At the GGA-PBEsol level, a free-standing 2D crystal of In12TeSe10S shows an ionization potential of 5.95 eV. At the GGA-PBE level, the cubic ScN (001) surface (11.3 Å thick film) shows an ionization potential of 3.55 eV. According to LDA, a (010)-oriented surface of CdHgZnS3 (cadmium mercury zinc sulfide) (space group Imm2) (4.0 Å thick film) has an ionization potential of 5.81 eV. According to GGA-PBE, a (11-20)-oriented surface of NaYS2 (sodium yttrium sulfide) (space group R-3m) (4.0 Å thick film) has an ionization potential of 5.64 eV. According to HSE06@PBE, a free-standing 2D crystal of SnBiSbTe4 (space group C2/m) (1 ML) (remark: doubtful) has an ionization potential of 5.05 eV. At the LDA level, a (001)-oriented surface of SnF2 (tin fluoride) (space group P4_12_12) (8.5 Å thick film) shows an ionization potential of 5.95 eV. According to GGA-PBEsol, a (11-20) thin film of TlBiTe2 (thallium bismuth telluride) (~11 Å thick, outermost Bi replaced by Sc) has an ionization potential of 4.60 eV. According to r²SCAN, a (001)-oriented surface of MgF2 (magnesium fluoride) (space group Pa-3) (9.9 Å thick film) has an ionization potential of 8.65 eV. At the r2SCAN+D3(BJ) level, a sheet of 2H-SnS2 (space group P-3m1) (4 layers) shows an ionization potential of 6.93 eV. In the lab, SnS2 (P-3m1) shows an ionisation energy of 6.44 eV (single crystal, 300 K, slight surface contamination, possible band bending, XPS). According to PBE+D3, a free-standing 2D crystal of InGaSeTe (space group R3m) (2 monolayers) (remark: doubtful) has an ionization potential of 4.80 eV. According to r²SCAN, the (110) surface of CsYHgSe3 (space group Cmcm) (12.2 Å film) has an ionization potential of 5.37 eV. According to GGA-PBEsol, the (11-20) surface of GaAlNAs (space group R3m) (7.2 Å film) has an ionization potential of 5.05 eV. According to GGA-PBEsol, the Ga4AlAs4Sb (010) surface (space group Cm) (4.1 Å thick film) has an ionization potential of 5.22 eV. At the r²SCAN level, the (001) surface of In2PAs (space group P213) (11.1 Å film) shows an ionization potential of 5.16 eV. According to GGA-PBEsol, the (110) surface of LaSO (space group Cmce) (10.7 Å film) has an ionization potential of 3.54 eV. At the revTPSS level, a free-standing 2D crystal of ordered PtSe0.25S1.75 (space group P3m1) (2 monolayers) (remark: doubtful) shows an ionization potential of 5.82 eV. According to GGA-PBEsol, the (11-20) surface of BAlP2 (space group R3m) (5.3 Å film) has an ionization potential of 4.62 eV. At the LDA level, a free-standing 2D crystal of WMoS2Se2 (space group Cm) (1 ML) shows an ionization potential of 5.72 eV. At the HSE06@PBE level, a (110) film of InSb (about 9 Å thick, with As for the outermost Sb) shows an ionization potential of 5.00 eV. According to GGA-PBEsol, the (11-20) surface of GeSi5 (space group P3m1) (7.7 Å film, hydrogen-capped) has an ionization potential of 4.67 eV. At the PBEsol+D3(BJ) level, the Ga2AlPAs2 (010) surface (space group Cm) (7.9 Å thick film) shows an ionization potential of 5.27 eV. At the r²SCAN level, the (110) surface of cubic KBH4 (space group F-43m) (7.1 Å film) shows an ionization potential of 6.64 eV. According to LDA, the (010) surface of brookite TiO2 (space group Pbca) (9.2 Å film) has an ionization potential of 8.20 eV. Experiment gives TiO2 (anatase, I41/amd) an ionisation energy of 7.3 eV (valence band maximum relative to vacuum). According to r2SCAN+D3(BJ), a free-standing 2D crystal of ZrSnS2Se2 (space group Pm) (2 monolayers) (remark: doubtful) has an ionization potential of 6.41 eV.